First-principles data

| Compound | Symmetry | System | Method | Result |
|---|---|---|---|---|
| NiRhGe2 | Pmc21 | (110) surface | the study of adsorption in the RPA (on RPBE's orbitals and structures) | ΔE_RPA(top − best non-top site) for CO -0.29 eV |
| MnP-type IrSi | Pnma | (010) surface, sites: 2 | the study of adsorption in the RPA (on RPBE's orbitals and structures) | ΔE_RPA(top − best non-top site) for CO -0.38 eV |
| Hf3Pd3Al2 | P63/mcm | (10-10) slab | the study of adsorption in the RPA (on RPBE's orbitals and structures) | ΔE_RPA(top − best non-top site) for CO 0.42 eV; RPA site energy difference for adsorbed H (atop minus most favorable other site) 0.46 eV |
| Pd8Ge2As | C2/m | (100) slab | the study of adsorption in the RPA (on RPBE's orbitals and structures) | ΔE_RPA(top − best non-top site) for CO 0.06 eV; RPA site energy difference for adsorbed H (atop minus most favorable other site) 0.30 eV |
| PrPd3Au2 | P6/mmm | (0001) surface | the study of adsorption in the RPA (on RPBE's orbitals and structures) | ΔE_RPA(top − best non-top site) for CO 0.22 eV |
| TaRu3 | P63/mmc | (0001) slab, sites: 2 | the study of adsorption in the RPA (on RPBE's orbitals and structures) | ΔE_RPA(top − best non-top site) for CO 0.04 eV |
| Rh3PtH | Pm-3m | (111) slab | the study of adsorption in the RPA (on RPBE's orbitals and structures) | ΔE_RPA(top − best non-top site) for CO -0.28 eV |
| NbPdB | Cmcm | (010) slab | the study of adsorption in the RPA (on RPBE's orbitals and structures) | ΔE_RPA(top − best non-top site) for CO 0.15 eV |
| NbNiAl | Amm2 | (100) slab | the study of adsorption in the RPA (on RPBE's orbitals and structures) | ΔE_RPA(top − best non-top site) for CO 0.27 eV |
| delta-NiIn | Pm-3m | (110) slab | the study of adsorption in the RPA (on RPBE's orbitals and structures) | ΔE_RPA(top − best non-top site) for CO -0.15 eV; RPA site energy difference for adsorbed H (atop minus most favorable other site) 0.29 eV |
| D024 TiPd3 | - | (0001) slab | the study of adsorption in the RPA (on RPBE's orbitals and structures) | ΔE_RPA(top − best non-top site) for CO 0.30 eV |
| Re3Ni | P63/mmc | (0001) slab | the study of adsorption in the RPA (on RPBE's orbitals and structures) | ΔE_RPA(top − best non-top site) for CO -0.33 eV |
| TaAl | Cmmm | (010) slab | the study of adsorption in the RPA (on RPBE's orbitals and structures) | ΔE_RPA(top − best non-top site) for CO 0.26 eV |
| W2Mo | Fmmm | (001) surface | the study of adsorption in the RPA (on RPBE's orbitals and structures) | ΔE_RPA(top − best non-top site) for CO 0.11 eV |
| V2ZnC | P63/mmc | (0001) slab | the study of adsorption in the RPA (on RPBE's orbitals and structures) | ΔE_RPA(top − best non-top site) for CO 0.35 eV |
| Pt2InSb | P-6m2 | (11-20) slab, sites: 2 | the study of adsorption in the RPA (on RPBE's orbitals and structures) | ΔE_RPA(top − best non-top site) for CO 0.30 eV |
| L12 Pt3Ga | - | (111) slab | the study of adsorption in the RPA (on RPBE's orbitals and structures) | ΔE_RPA(top − best non-top site) for CO -0.03 eV |
| hcp Tc | P63/mmc | (0001) surface | the study of adsorption in the RPA (on RPBE's orbitals and structures) | ΔE_RPA(top − best non-top site) for CO -0.09 eV |
| Sr2IrSi | R3m | (0001) surface | the study of adsorption in the RPA (on RPBE's orbitals and structures) | ΔE_RPA(top − best non-top site) for CO 0.41 eV |
| HfPd3 | Pm-3m | (111) slab, sites: 2 | the study of adsorption in the RPA (on RPBE's orbitals and structures) | ΔE_RPA(top − best non-top site) for CO 0.14 eV |
| Tm2Ni2In | Cmmm | (010) slab | the study of adsorption in the RPA (on RPBE's orbitals and structures) | ΔE_RPA(top − best non-top site) for CO 0.41 eV |
| YPt2Al2 | I4/mmm | (001) slab, sites: 2 | the study of adsorption in the RPA (on RPBE's orbitals and structures) | ΔE_RPA(top − best non-top site) for CO 0.27 eV |
| CaRu2P2 | I4/mmm | (001) slab | the study of adsorption in the RPA (on RPBE's orbitals and structures) | ΔE_RPA(top − best non-top site) for CO 0.09 eV |
| Pd2GaSb | P21/c | (100) slab | the study of adsorption in the RPA (on RPBE's orbitals and structures) | ΔE_RPA(top − best non-top site) for CO -0.29 eV |